DFT results

compound & space group & case & observed & theory & remark & result \\
\hline
GeSiO4 & #14 & - & - & PBE & - & hole conductivity effective mass (directional harmonic mean) 1.342 m_e \\
CuAlC2O6 & #148 & - & - & PBEsol & doubtful & hole conductivity effective mass (directional harmonic mean) 5.438 m_e \\
WMoSe4 & #51 & - & - & optB88-vdW & - & hole conductivity effective mass (directional harmonic mean) 0.979 m_e \\
GaAl2N3 & Cm & - & - & GLLB-SC & - & hole conductivity effective mass (directional harmonic mean) 0.700 m_e \\
ZnSc2O4 & #227 & - & - & LDA & - & hole conductivity effective mass (directional harmonic mean) 0.919 m_e; shear modulus (VRH average) 79.81 GPa; Young's modulus (Voigt–Reuss–Hill average) 208.1 GPa; second-order elastic constant C11 260.1 GPa; second-order elastic constant C12 134.6 GPa \\
SnHfSiO6 & #17 & P2221 order with 100% unlike pairs & - & PBE & doubtful & hole conductivity effective mass (directional harmonic mean) 4.342 m_e \\
silica & #182 & -1.2% biaxial strain in the (0001) plane & - & revPBE & - & hole conductivity effective mass (directional harmonic mean) 1.638 m_e \\
InGaMgO4 & R3m & +1% uniaxial strain along [0001], other dimensions held & - & PBEsol & doubtful & hole conductivity effective mass (directional harmonic mean) 2.801 m_e \\
SnSi4C5 & Cm & -0.5% uniaxial strain along [010] & - & PBEsol & - & hole conductivity effective mass (directional harmonic mean) 0.624 m_e; E(ε) − E(0) 0.380 meV/atom; tension-positive uniaxial stress -2.075 GPa \\
MgSbSe3 & #148 & - & - & PBE+D3(BJ) & - & hole conductivity effective mass (directional harmonic mean) 0.914 m_e \\
cubic perovskite strontium hafnate & - & at 3 GPa & - & PBE & doubtful & hole conductivity effective mass (directional harmonic mean) 1.242 m_e \\
Sc2InAl2N5 & Immm & +3% uniaxial strain along [100], other dimensions held & - & r²SCAN & - & hole conductivity effective mass (directional harmonic mean) 0.585 m_e; E(ε) − E(0) 12.96 meV/atom; tension-positive uniaxial stress 13.09 GPa \\
Hf3ZrS8 & #115 & - & - & vdW-DF-cx & - & hole conductivity effective mass (directional harmonic mean) 0.370 m_e \\
Ga5AlP5As & #8 & +1% biaxial strain in the (001) plane, other dimensions held & - & vdW-DF2 & - & hole conductivity effective mass (directional harmonic mean) 0.244 m_e \\
NaZnBO3 & #15 & - & - & r²SCAN & - & hole conductivity effective mass (directional harmonic mean) 1.393 m_e \\
ScGaAl2N4 & #111 & - & - & PW91 & - & hole conductivity effective mass (directional harmonic mean) 2.326 m_e \\
tetragonal SrTiO3 & I4/mcm & - & - & LDA & doubtful & hole conductivity effective mass (directional harmonic mean) 1.425 m_e \\
Na2Hf3Cl8 & R3m & +3% biaxial strain in the (11-20) plane & - & PBEsol & doubtful: the gap is so narrow that the bands may be inverted & hole conductivity effective mass (directional harmonic mean) 1.607 m_e \\
selenium & #152 & +3% biaxial strain in the (0001) plane & unstrained Se (trigonal, P3121): hole mass = 1.4 m_e (density-of-states) & r2SCAN+rVV10 & - & hole conductivity effective mass (directional harmonic mean) 0.430 m_e; E(ε) − E(0) 2.514 meV/atom; avg. in-plane stress (+ = tension) 0.537 GPa \\
RbKNb2O6 & #123 & +1.6% uniaxial strain along [001], other dimensions held & - & TPSS & doubtful & hole conductivity effective mass (directional harmonic mean) 1.461 m_e \\
Pb2Zn2S3Se & #156 & on the lattice of Cd2Zn2S3Se & - & AM05+U & - & hole conductivity effective mass (directional harmonic mean) 1.003 m_e \\
yttrium tantalate & #115 & - & - & PBEsol & - & hole conductivity effective mass (directional harmonic mean) 1.329 m_e \\
MgHg4S5 & #82 & - & - & r²SCAN & - & hole conductivity effective mass (directional harmonic mean) 0.207 m_e \\
perovskite cesium calcium fluoride & - & +3% biaxial strain in the (001) plane & - & PBE & doubtful & hole conductivity effective mass (directional harmonic mean) 3.727 m_e \\
Rb3BiSbCl9 & #156 & - & - & RPBE & - & hole conductivity effective mass (directional harmonic mean) 1.239 m_e \\
Mg2ZnO3 & #164 & +3% biaxial strain in the (0001) plane, other dimensions held & - & PBE+D3(BJ) & doubtful & hole conductivity effective mass (directional harmonic mean) 1.162 m_e \\
Na2HgO2 & I4/mmm & +1.6% biaxial strain in the (001) plane & - & PBE & doubtful & hole conductivity effective mass (directional harmonic mean) 1.952 m_e \\
half-Heusler HfNiSi & - & +1.5% biaxial strain in the (001) plane & - & PBEsol & - & hole conductivity effective mass (directional harmonic mean) 0.606 m_e; E(ε) − E(0) 6.773 meV/atom; avg. in-plane stress (+ = tension) 4.631 GPa \\
Zn5STe4 & #160 & - & - & LDA & - & hole conductivity effective mass (directional harmonic mean) 0.190 m_e \\
beta-tin monosulfide & - & - & SnS (orthorhombic, Pnma): hole mass = 0.95 m_e (density-of-states) & rev-vdW-DF2 & doubtful & hole conductivity effective mass (directional harmonic mean) 0.122 m_e \\
In2GaAlN4 & #6 & +1% uniaxial strain along [010] & - & LDA & - & hole conductivity effective mass (directional harmonic mean) 0.361 m_e; E(ε) − E(0) 0.792 meV/atom; tension-positive uniaxial stress 1.954 GPa \\
YAlN2 & #156 & - & - & SCAN & - & hole conductivity effective mass (directional harmonic mean) 1.969 m_e \\